Calculated properties

Compound; Case; Method; Remark; Result
adsorbate-free Cu(111); Zr atom (bonded to 4 Cl, and to 5 Cu of the surface) of intact adsorbed ZrCl4, coverage 1.14 per nm²; r²SCAN+rVV10; -; "smallest bond length d(Zr–Cl) 2.47 angstrom; largest bond length d(Zr–Cl) 2.48 angstrom; shortest adsorbate–surface Zr–Cu distance 2.43 angstrom; length of the longest bond from zirconium to surface copper 3.26 angstrom; vertical offset Δz from the highest non-H atom of the pre-adsorption surface 2.2 angstrom"
H_O (one H on an O site) in amorphous In-Ga-Zn oxide with In:Ga:Zn = 1:3:2; mean over 5 sites with 2 Ga + 1 Zn around the site, Fermi level at the conduction band minimum, against ½O2 and ½H2; HSE06 hybrid DFT; "a learned potential made the glass; not checked against measurements; some of its traps are shallow in r2SCAN, and may ionise in a larger cell"; energy of formation for charge state -1 4.42 eV
amorphous HfO2 surface with an OH density of 6.7 nm⁻²; full inhibitor layer of butyltrihydroxysilane (bound by Si(nBu)(OH)3 + OH* → SiC4H11O3* + H2O), 1.19 nm² cell, 4.2 molecules per nm²; optB88-vdW//r²SCAN+rVV10; "r2SCAN+rVV10 missed its lab check on layers' densities and losses; one patch of a glass that a learned potential made; sensitive to the site; some protons have moved"; "layer-averaged reaction energy per molecule -1.12 eV; reaction energy for returning the most weakly bound molecule to the layer -0.69 eV"
gaseous ZrMeF3⁻; doublet, anion of: trifluoro(methyl)zirconium; ωB97X-D3(BJ); -; "Zr–C separation 2.291 angstrom; Zr–F distance (center to ligand) 1.991 angstrom; smallest C–Zr–F valence angle 93 deg; largest angle subtended at Zr by C and F 134 deg; smallest ∠(F–Zr–F) 99 deg; largest fluorine–zirconium–fluorine bond angle 149 deg"
vapor-phase ZnH(NH2) splitting into neutral ZnH and NH2 fragments; -; PBE0-D3(BJ)//ωB97X-D3(BJ); not checked against measurements; BDE at 0 K 3.47 eV
vapor-phase Mo(PF3)3 splitting into neutral Mo(PF3)2 and PF3 fragments; -; B2GP-PLYP-D3(BJ)//ωB97X-D3(BJ); "not checked against measurements; a ground state's spin is unsure"; BDE at 0 K 2.94 eV
gas-phase reaction GaF3(thf) → GaF3 + THF; thf: tetrahydrofuran; a collision-limit estimate on CCSD(T)//PBE0-D3(BJ); not checked against measurements; "upper limit of log10 k∞ (k∞ in s⁻¹) at 200 °C 2.0; upper limit of log10 k∞ (k∞ in s⁻¹) at 300 °C 4.7; upper limit of log10 k∞ (k∞ in s⁻¹) at 400 °C 6.6"
wurtzite GaN co-doped with Zn (8.33% of cation sites) and Zr (8.33% of cation sites); (0001) film at -2% biaxial strain, one quasi-random Ga40Zn4Zr4N48 cell; r²SCAN+rVV10; -; "mean Z*⊥(N), perpendicular to c -2.68 e; average Born effective charge of N, ∥ c -2.87 e"